Calculated properties

unsupported 4-cation-layer (010) slab cleaved from ferroelectric o-Hf0.5Zr0.5O2 (Pca21), polar axis c, Hf and Zr in alternate planes, with 2 × (O replaced by 2 F) on each face per 27 Å² cell by r2SCAN+rVV10 (remark: not checked against measurements; it may have no barrier to the lower form; only metastable; the k-mesh can miss a band edge) → electron affinity Eea of the termination with the higher vacuum energy, using the bulk conduction band edge 5.39 eV, electron affinity E_vac − EC (bulk EC, lower of the two faces' vacuum levels) 3.29 eV
unsupported 8-cation-layer (110) slab cleaved from ferroelectric o-HfO2 (Pca21), polar axis c, with 1 × (O replaced by NH) on each face per 36 Å² cell by one-shot HSE06 on r2SCAN+rVV10 orbitals and geometries (remark: not checked against measurements; sensitive to the arrangement of H; the k-mesh can miss a band edge) → electron affinity from the bulk CBM, averaged over both surfaces 0.63 eV
free-standing ZrO2 slab (parent phase: tetragonal P42/nmc, orientation: (112), cation layers: 8), indexed on a 3.6 × 3.6 × 5.2 Å cell, with 1 × (O replaced by 2 F) on each face per 37 Å² cell by one-shot HSE06 on r2SCAN+rVV10 orbitals and geometries (remark: not checked against measurements; it may have no barrier to the lower form; only metastable; the k-mesh can miss a band edge) → electron affinity from the bulk CBM, averaged over both surfaces 3.73 eV
free-standing rutile (P42/mnm) TiO2(101) slab with 6 cation layers, 2×1 cell, with 2 × (O replaced by 2 F) on each face per 50 Å² cell by r2SCAN+rVV10 (remark: not checked against measurements; the k-mesh can miss a band edge) → electron affinity from the bulk CBM, averaged over both surfaces 5.98 eV